Simulation summary

Task: estimate the r2SCAN result for a Lu₂Cu₂Sn(001) slab (P4/mbm).
Answer: E_surf 1.50 J m⁻²